Calculated properties

With rev-vdW-DF2, we obtain for MgNiN2Cl2 (Amm2) a theoretical density of 3.206 g/cm³, an avg. NN distance r_NN of 2.011 Å, an a-axis lattice constant of 3.419 Å, a cell length b of 3.352 Å, a lattice parameter c of 16.44 Å and a Mg-site bond length averaged over the 2 nearest neighbours of 2.084 Å.
With DFT-PBE, we obtain for AlNO4 (P3121) a theoretical density of 2.836 g/cm³, an avg. NN distance r_NN of 1.449 Å, an a-axis lattice constant of 4.490 Å, a lattice parameter c of 10.56 Å and a N-site bond length averaged over the 4 nearest neighbours of 1.381 Å.
With rev-vdW-DF2, we obtain for GeScSbS4 (R3m) a theoretical density of 3.925 g/cm³, an avg. NN distance r_NN of 2.570 Å, an a-axis lattice constant of 3.752 Å, a lattice parameter c of 38.27 Å and a Sc-site bond length averaged over the 6 nearest neighbours of 2.599 Å.
Calculations on TaSbSe5 (I4mm) with DFT-PBEsol yield a theoretical density of 3.707 g/cm³, an avg. NN distance r_NN of 2.488 Å, an a-axis lattice constant of 6.500 Å, a lattice parameter c of 14.79 Å and a Se-site bond length averaged over the 2 nearest neighbours of 2.625 Å.
With DFT-PBEsol, we obtain for BiCoO3 (R3c) a theoretical density of 9.667 g/cm³, an avg. NN distance r_NN of 2.008 Å, an a-axis lattice constant of 5.406 Å, a lattice parameter c of 12.86 Å and a Co-site bond length averaged over the 6 nearest neighbours of 1.937 Å.
Calculations on TiZrMgBaO6 (F-43m) with DFT-PBEsol yield a theoretical density of 5.104 g/cm³, an avg. NN distance r_NN of 2.138 Å, an a-axis lattice constant of 8.022 Å and a Mg-site bond length averaged over the 12 nearest neighbours of 2.837 Å.
Calculations on Al3TiCo4 (Im-3m) with DFT-PBE yield a theoretical density of 6.286 g/cm³, an avg. NN distance r_NN of 2.501 Å, an a-axis lattice constant of 5.775 Å and a Ti-site bond length averaged over the 8 nearest neighbours of 2.501 Å.
Calculations on MoTaS2Se2 (P3m1) with PBE+D3(BJ) yield a theoretical density of 7.162 g/cm³, an avg. NN distance r_NN of 2.477 Å, an a-axis lattice constant of 3.290 Å, a lattice parameter c of 12.34 Å and a Ta-site bond length averaged over the 6 nearest neighbours of 2.516 Å.
Calculations on HfC (P63/mmc) (started as wurtzite) with DFT-PBEsol yield a theoretical density of 10.93 g/cm³, an avg. NN distance r_NN of 2.202 Å, an a-axis lattice constant of 3.814 Å, a lattice parameter c of 4.596 Å and a min. NN distance for Hf of 2.202 Å. Experimentally, HfC (NaCl type, Fm-3m) has a density of 12.67 g/cm³ (X-ray density).
Calculations on MgAl2S4 (Fd-3m) (-0.5% biaxial strain in the (001) plane) with DFT-PBEsol yield a theoretical density of 2.623 g/cm³, an avg. NN distance r_NN of 2.410 Å, a shortest Al–neighbor distance in the first coordination shell of 2.419 Å, a maximum first-shell bond length around aluminum of 2.430 Å and a lattice strain Δd/d_0 of the (001) planes of 0.664 %.
Calculations on wurtzite CdS (P63mc) with DFT-PBEsol yield a theoretical density of 4.832 g/cm³, an avg. NN distance r_NN of 2.525 Å, an a-axis lattice constant of 4.130 Å, a lattice parameter c of 6.721 Å and a S-site bond length averaged over the 4 nearest neighbours of 2.526 Å. Measurements on it find a density of 4.82 g/cm³ (300 K) and a = 4.13, c = 6.69 Å (wurtzite).
Calculations on Al2GaP3 (P3m1) with DFT-PBEsol yield a theoretical density of 2.949 g/cm³, an avg. NN distance r_NN of 2.362 Å, an a-axis lattice constant of 3.860 Å, a lattice parameter c of 9.451 Å and a P-site bond length averaged over the 4 nearest neighbours of 2.364 Å.
Calculations on Ga2ScAlO6 (R3) with DFT-PBE yield a theoretical density of 5.018 g/cm³, an avg. NN distance r_NN of 1.942 Å, an a-axis lattice constant of 5.093 Å, a lattice parameter c of 13.58 Å and a Sc-site bond length averaged over the 6 nearest neighbours of 2.124 Å.
With DFT-PBEsol, we obtain for L12 PtFe3 a theoretical density of 12.21 g/cm³, an avg. NN distance r_NN of 2.593 Å, an a-axis lattice constant of 3.667 Å and a Fe-site bond length averaged over the 12 nearest neighbours of 2.593 Å. Measurements on it find a = 3.73 Å (L1_2 cubic).
Calculations on MnIrO4 (Cmmm) with DFT-PBEsol (remark: not the ground state) yield a theoretical density of 8.709 g/cm³, an avg. NN distance r_NN of 1.900 Å, an a-axis lattice constant of 6.260 Å, a cell length b of 6.281 Å, a lattice parameter c of 3.018 Å and an Ir-site bond length averaged over the 6 nearest neighbours of 1.963 Å.
With DFT-PBE, we obtain for HfMn6Sn4Ge2 (P6/mmm) a theoretical density of 8.956 g/cm³, an avg. NN distance r_NN of 2.624 Å, an a-axis lattice constant of 5.282 Å, a lattice parameter c of 8.657 Å and a Hf-site bond length averaged over the 20 nearest neighbours of 3.190 Å.